compound	symmetry	theory	remark	result
Rb4PdAs2S8	P-1	r2SCAN+rVV10	-	hydrostatic pressure coefficient of the energy gap -14.2 meV/GPa; calculated band gap volume deformation potential 0.21 eV; calculated slope of the minimum direct gap vs. ln(V/V$_{0}$) -0.58 eV; K 14.7 GPa
YWO$_{4}$Br	#2	r2SCAN	-	hydrostatic pressure coefficient of the energy gap -28.4 meV/GPa; calculated band gap volume deformation potential 1.52 eV; calculated slope of the minimum direct gap vs. ln(V/V$_{0}$) 1.61 eV; K 53.5 GPa
DB-TTF (C$_{14}$H$_{8}$S$_{4}$)	#9	r2SCAN+rVV10	-	hydrostatic pressure coefficient of the energy gap -59.0 meV/GPa; calculated band gap volume deformation potential 0.64 eV; calculated slope of the minimum direct gap vs. ln(V/V$_{0}$) 0.66 eV; K 10.9 GPa
Ca$_{5}$P$_{8}$	#12	r2SCAN	-	hydrostatic pressure coefficient of the energy gap -26.1 meV/GPa; calculated band gap volume deformation potential 1.47 eV; calculated slope of the minimum direct gap vs. ln(V/V$_{0}$) 1.58 eV; K 56.4 GPa
Y$_{2}$Te$_{5}$O$_{13}$	#2	r2SCAN+rVV10	-	hydrostatic pressure coefficient of the energy gap -28.8 meV/GPa; calculated band gap volume deformation potential 1.30 eV; calculated slope of the minimum direct gap vs. ln(V/V$_{0}$) -0.05 eV; K 45.3 GPa
BaSbO$_{3}$	#148	r2SCAN	-	hydrostatic pressure coefficient of the energy gap -2.8 meV/GPa; calculated band gap volume deformation potential 0.38 eV; calculated slope of the minimum direct gap vs. ln(V/V$_{0}$) 0.00 eV; K 136 GPa
BiSbTe3	R3m	r2SCAN+rVV10	-	hydrostatic pressure coefficient of the energy gap -136 meV/GPa; calculated band gap volume deformation potential 3.80 eV; calculated slope of the minimum direct gap vs. ln(V/V$_{0}$) 3.80 eV; K 27.9 GPa
Y$_{2}$ZnSe$_{4}$	#227	r2SCAN+rVV10	-	hydrostatic pressure coefficient of the energy gap -26.3 meV/GPa; calculated band gap volume deformation potential 1.67 eV; calculated slope of the minimum direct gap vs. ln(V/V$_{0}$) 1.67 eV; K 63.5 GPa
Ca$_{4}$ZnCoSi$_{4}$O$_{14}$	#81	r2SCAN+U	-	hydrostatic pressure coefficient of the energy gap 5.1 meV/GPa; calculated band gap volume deformation potential -0.50 eV; calculated slope of the minimum direct gap vs. ln(V/V$_{0}$) -0.30 eV; log-log slope of magnetic moment versus volume 0.00; K 98.0 GPa
YMgGaS$_{4}$	#74	r2SCAN	-	hydrostatic pressure coefficient of the energy gap 1.7 meV/GPa; calculated band gap volume deformation potential -0.13 eV; calculated slope of the minimum direct gap vs. ln(V/V$_{0}$) -0.13 eV; K 76.7 GPa
Cs$_{3}$Nb$_{2}$Cl$_{9}$	#194	r2SCAN+rVV10	-	hydrostatic pressure coefficient of the energy gap -32.1 meV/GPa; calculated band gap volume deformation potential 0.55 eV; calculated slope of the minimum direct gap vs. ln(V/V$_{0}$) 0.43 eV; log-log slope of magnetic moment versus volume 0.08; K 17.0 GPa
TiGeTe$_{6}$	#12	r2SCAN+rVV10	-	hydrostatic pressure coefficient of the energy gap -80.5 meV/GPa; calculated band gap volume deformation potential 1.81 eV; calculated slope of the minimum direct gap vs. ln(V/V$_{0}$) 1.87 eV; K 22.5 GPa
scandium sesquiselenide (Sc$_{2}$Se$_{3}$)	#12	r2SCAN	-	hydrostatic pressure coefficient of the energy gap -67.2 meV/GPa; calculated band gap volume deformation potential 3.52 eV; calculated slope of the minimum direct gap vs. ln(V/V$_{0}$) 1.16 eV; K 52.3 GPa
CrSbSe	P213	r2SCAN	-	hydrostatic pressure coefficient of the energy gap 29.8 meV/GPa; calculated band gap volume deformation potential -2.22 eV; calculated slope of the minimum direct gap vs. ln(V/V$_{0}$) -1.55 eV; log-log slope of magnetic moment versus volume 0.57; K 74.7 GPa
perfluoroammonium tetrafluoroborate ((NF$_{4}$)(BF$_{4}$))	#57	r2SCAN+rVV10	-	hydrostatic pressure coefficient of the energy gap 104 meV/GPa; calculated band gap volume deformation potential -1.92 eV; calculated slope of the minimum direct gap vs. ln(V/V$_{0}$) -2.42 eV; K 18.5 GPa
In2(TeO3)3	Pnma	r2SCAN	-	hydrostatic pressure coefficient of the energy gap 59.6 meV/GPa; calculated band gap volume deformation potential -3.67 eV; K 61.7 GPa
pyroxene LiGe$_{2}$VO$_{6}$	-	r2SCAN+U	-	hydrostatic pressure coefficient of the energy gap -4.8 meV/GPa; calculated band gap volume deformation potential 0.49 eV; calculated slope of the minimum direct gap vs. ln(V/V$_{0}$) 0.43 eV; log-log slope of magnetic moment versus volume 0.16; K 103 GPa
potassium iron disulfide (KFeS$_{2}$)	#15	r2SCAN	-	hydrostatic pressure coefficient of the energy gap -38.2 meV/GPa; calculated band gap volume deformation potential 0.74 eV; calculated slope of the minimum direct gap vs. ln(V/V$_{0}$) 0.84 eV; log-log slope of magnetic moment versus volume 0.21; K 19.5 GPa
CrSi4O10	P-1	r2SCAN+U	-	hydrostatic pressure coefficient of the energy gap 79.7 meV/GPa; calculated band gap volume deformation potential -2.69 eV; log-log slope of magnetic moment versus volume 0.07; K 33.7 GPa
Zn2Co3O8	P63mc	r2SCAN+U	-	hydrostatic pressure coefficient of the energy gap -12.1 meV/GPa; calculated band gap volume deformation potential 2.11 eV; calculated slope of the minimum direct gap vs. ln(V/V$_{0}$) 1.77 eV; log-log slope of magnetic moment versus volume 0.76; K 175 GPa
Ag$_{5}$VS$_{4}$Cl$_{2}$	#38	r2SCAN	-	hydrostatic pressure coefficient of the energy gap -13.5 meV/GPa; calculated band gap volume deformation potential 0.70 eV; calculated slope of the minimum direct gap vs. ln(V/V$_{0}$) 0.70 eV; K 51.9 GPa
CuSbS$_{3}$	#148	r2SCAN+rVV10	-	hydrostatic pressure coefficient of the energy gap 39.6 meV/GPa; calculated band gap volume deformation potential -1.29 eV; calculated slope of the minimum direct gap vs. ln(V/V$_{0}$) -1.67 eV; K 32.6 GPa
Er$_{2}$O$_{2}$(CN$_{2}$)	#164	r2SCAN	4f levels left out	hydrostatic pressure coefficient of the energy gap 13.6 meV/GPa; calculated band gap volume deformation potential -1.90 eV; calculated slope of the minimum direct gap vs. ln(V/V$_{0}$) -2.10 eV; K 140 GPa
Y2MnSe4	Fd-3m	r2SCAN+rVV10	-	hydrostatic pressure coefficient of the energy gap -40.5 meV/GPa; calculated band gap volume deformation potential 2.42 eV; calculated slope of the minimum direct gap vs. ln(V/V$_{0}$) 2.42 eV; log-log slope of magnetic moment versus volume 0.07; K 59.8 GPa
Na$_{5}$P$_{3}$O$_{10}$·6H$_{2}$O	#2	r2SCAN+rVV10	-	hydrostatic pressure coefficient of the energy gap 110 meV/GPa; calculated band gap volume deformation potential -4.12 eV; calculated slope of the minimum direct gap vs. ln(V/V$_{0}$) -4.09 eV; K 37.5 GPa
Sr3LaNb3O12	R3	r2SCAN	-	hydrostatic pressure coefficient of the energy gap 10.1 meV/GPa; calculated band gap volume deformation potential -1.26 eV; calculated slope of the minimum direct gap vs. ln(V/V$_{0}$) -1.61 eV; K 125 GPa
Ag₂TeSeS₂	Cc, No. 9	r2SCAN+rVV10	-	hydrostatic pressure coefficient of the energy gap -268 meV/GPa; calculated band gap volume deformation potential 5.38 eV; calculated slope of the minimum direct gap vs. ln(V/V$_{0}$) 5.38 eV; K 20.0 GPa
MnSbO$_{4}$	#60	r2SCAN+U	-	hydrostatic pressure coefficient of the energy gap 1.0 meV/GPa; calculated band gap volume deformation potential -0.17 eV; calculated slope of the minimum direct gap vs. ln(V/V$_{0}$) -0.17 eV; log-log slope of magnetic moment versus volume 0.17; K 168 GPa
CuRhS$_{2}$	#11	r2SCAN	-	hydrostatic pressure coefficient of the energy gap -9.9 meV/GPa; calculated band gap volume deformation potential 0.99 eV; calculated slope of the minimum direct gap vs. ln(V/V$_{0}$) 0.95 eV; K 101 GPa
Ag$_{3}$Bi$_{3}$ZrS$_{8}$	#166	r2SCAN	-	hydrostatic pressure coefficient of the energy gap -28.2 meV/GPa; calculated band gap volume deformation potential 1.60 eV; calculated slope of the minimum direct gap vs. ln(V/V$_{0}$) 3.19 eV; K 56.8 GPa
ordered Mg$_{0.2}$Cd$_{0.8}$O	#82	r2SCAN	-	hydrostatic pressure coefficient of the energy gap 5.1 meV/GPa; calculated band gap volume deformation potential -0.56 eV; calculated slope of the minimum direct gap vs. ln(V/V$_{0}$) -0.56 eV; K 111 GPa
TbPO4	I41/amd	r2SCAN	4f levels left out	hydrostatic pressure coefficient of the energy gap 31.0 meV/GPa; calculated band gap volume deformation potential -4.64 eV; calculated slope of the minimum direct gap vs. ln(V/V$_{0}$) -7.71 eV; K 150 GPa